Calculated properties

Within HSE06 with spin-orbit coupling, MgInGaTe4 in I-4, No. 82 is found to have a single-axis share of the spin texture at the conduction band minimum in HSE06 of 50 %, a HSE06-calculated overall uniaxial share of spin polarisation at the conduction band edge of 50 %, a ΔE_valley (VBM, HSE06) of 0.000 meV and an Eg^dir − Eg (HSE06+SOC) of 0.02 eV.